DFT results

the reaction Si2Cl6* → SiCl2SiCl3* + Cl* on Si-terminated NbSi2(10-12) precovered with 3.9 CH3O per nm², 1.53 nm² cell by optB88-vdW//rev-vdW-DF2 (remark: the same calculation in rev-vdW-DF2 missed its lab check on clean surfaces' barriers; the layer rearranges into a higher form than its reference, and a lower one may exist; any barrier to entering the layer is left out) → energy of the transition state relative to the gas-phase reactant -0.42 eV